Computed values

We ran PET-MAD-S 1.6 (machine-learned potential) on orthorhombic Ga₃Tl₆ZrHf₂ (#69) and found that its B_0 is 75 GPa. When monoclinic W₂VHfO₁₀ (#8) is calculated with SCAN+rVV10 (remark: doubtful: it includes the strain energy of another functional's geometry), the E_mix (ref. VWO₅ and HfWO₅, both Cm) is 14.62 meV per atom. When a (112̄0) slab of rhombohedral ZnPtSrBa (#160) (6.7 Å thick film) is calculated with DFT (PBEsol), the work function is 2.78 eV. When Mo_Ti in tetragonal IrTiSr (#129) (site fraction 1/8) is calculated with HSE06 hybrid DFT, the near-Fermi-level density of states (DOS, window half-width ≈ 0.4 eV) is 0.690 states/eV per atom.